First-principles data

## TiCl₂F [Immm, #71]
r²SCAN+U+rVV10 results
rigidity modulus: 23 GPa
Young modulus: 56 GPa

## Hg3SeS2 [Imm2]
r²SCAN+rVV10 results
rigidity modulus: 13 GPa
Young modulus: 35 GPa

## BeGaAlTe₄ [I4̄, #82]
DFT-r2SCAN results
rigidity modulus: 25 GPa
Young modulus: 63 GPa

## Sm₄PdO₇ [P1̄, #2]
DFT-r2SCAN results
rigidity modulus: 64 GPa
Young modulus: 168 GPa

## Cr₅B₂P [I4/mcm, #140]
DFT-r2SCAN results
rigidity modulus: 163 GPa
Young modulus: 373 GPa

## Cu₂MgSiSeS₃ [Pmn2₁, #31]
DFT-r2SCAN results
rigidity modulus: 29 GPa
Young modulus: 77 GPa

## MgNi₃Si₂ [Imm2, #44]
DFT-r2SCAN results
rigidity modulus: 70 GPa
Young modulus: 183 GPa

## Ti2WPd [Fm-3m]
DFT-r2SCAN results
rigidity modulus: 83 GPa
Young modulus: 218 GPa

## Y₂Co₁₅Al₂ [R3̄m, #166]
DFT-r2SCAN results
rigidity modulus: 64 GPa
Young modulus: 169 GPa

## RuCu₂Al₇ [P4/mnc, #128]
DFT-r2SCAN results
rigidity modulus: 81 GPa
Young modulus: 199 GPa

## Hf₃ZnO [Cmcm, #63]
r²SCAN+rVV10 results
rigidity modulus: 92 GPa
Young modulus: 232 GPa

## BaSrMo₂O₆ [P4/mmm, #123]
DFT-r2SCAN results
rigidity modulus: 91 GPa
Young modulus: 235 GPa

## Sc₅Si₂Te₂ [Cmcm, #63]
DFT-r2SCAN results
rigidity modulus: 40 GPa
Young modulus: 100 GPa

## Ti2VGe2 [P4/mbm]
DFT-r2SCAN results
rigidity modulus: 96 GPa
Young modulus: 235 GPa

## ZrSnO₄ [P2/c, #13]
DFT-r2SCAN results
rigidity modulus: 79 GPa
Young modulus: 208 GPa

## Ba4Ir3O10 [P21/c]
DFT-r2SCAN results
rigidity modulus: 42 GPa
Young modulus: 112 GPa